Computed values

Compound & Space group & Case & Method & Remark & Gallium-69 contact hyperfine constant [MHz] & Dipolar hyperfine coupling T(⁶⁹Ga) (A∥ = A_iso + 2T) [MHz] \\
\hline
gallium nitride (GaN) & - & Zn atom occupying a Ga lattice site (Zn_{Ga}), charge 0, spin 1/2, about Cs symmetry, nucleus: Ga with 4 N at 1.93 to 1.95 Å, 1.95 Å from the atom with the most spin & DD-PBE0 on HSE06 geometries & the isotropic part lacks core polarization & -73.8 & 1.15 \\
indium gallium zinc oxide (InGaZnO4) & #10 & N–Li defect pair (N_{O}–Li_{Zn}), Ga and Zn ordered in rows, charge +3, spin 1/2, on the O site with 2 Ga and 2 Zn at a mean 1.99 Å, about C1 symmetry, nucleus: Ga with 5 O at 1.86 to 2.12 Å, 3.25 Å from the atom with the most spin & HSE06 & the isotropic part lacks core polarization & 26.9 & 2.93 \\
β-Ga2O3 & - & Ga monovacancy (V_{Ga}), charge -2, spin 1/2, on the Ga site with 4 O at a mean 1.84 Å, about Cs symmetry, nucleus: Ga with 4 O at 1.82 to 1.87 Å, 3.26 Å from the atom with the most spin, mean of 2 alike & HSE06 & the state is in doubt; the isotropic part lacks core polarization & -3.13 & 0.42 \\
gallium phosphide (GaP) & - & Ga interstitial (Ga_{i}), charge 0, spin 1/2, about Cs symmetry, nucleus: Ga with 4 P at 2.33 to 2.38 Å, 2.93 Å from the atom with the most spin & HSE06 & this charge is never the stable one; the state is in doubt; the isotropic part lacks core polarization & 74.6 & 0.54 \\
gallium arsenide (GaAs) & - & F atom occupying an As lattice site (F_{As}), charge +1, spin 1/2, about Cs symmetry, nucleus: Ga with 3 As at 2.45 to 2.48 Å, with the most spin & PBEsol on HSE06 geometries & this charge is never the stable one; the isotropic part lacks core polarization & 1073 & 63.5 \\